According to DFT-r2SCAN, bismuth iron chloride (BiFeCl$_4$) (space group Pban) has a shear modulus of 3 GPa and a Young's modulus of 7 GPa.

At the r²SCAN+rVV10 level, AgGaP2S6 (space group P312) shows an energy of formation of -0.4 eV per atom.

At the r²SCAN+rVV10 level, the (10-10) surface of Mg$_6$Ca$_{15}$Sb$_4$As$_2$S$_{12}$ (space group P3) (remark: perhaps lowered by a distortion) shows a surface energy of 0.8 J/m².

According to DFT-HSE06, gadolinium lutetium aluminum oxide (GdLu$_2$Al$_5$O$_{12}$) (space group I4$_1$22) has a calculated least direct gap of 6.26 eV.

According to DFT-r2SCAN, the (11-2) surface of bismuth tungsten oxide (Bi$_{14}$WO$_{24}$) (space group P1) has a surface energy of 0.2 J/m².

According to RPBE, the (100) surface of Lu-Pd-Pb compound Lu$_2$Pd$_2$Pb (space group P4/mbm) has an adsorption energy of C by RPBE of 2.84 eV, an adsorption energy of CH3 by RPBE of 0.21 eV and an adsorption energy of C less that of CH3 by RPBE of 2.63 eV.

According to r²SCANh, Bi12In19RhO48 (space group R-3) has a volume of 15 Å³ per atom.

According to DD-RSH-CAM, Li$_4$KCsSe$_2$S (space group C2/m) has a calculated band gap by DD-RSH-CAM of 4.30 eV.